Simulation summary

| Compound | Symmetry | Theory | Linear pressure coefficient of Eg [meV/GPa] | Calculated dE_g/d ln V [eV] | Calculated slope of the minimum direct gap vs. ln(V/V0) [eV] | Bulk modulus B [GPa] |
|---|---|---|---|---|---|---|
| GaCsHP3O10 | P2/c | r2SCAN meta-GGA | 88.7 | -4.15 | -4.15 | 46.8 |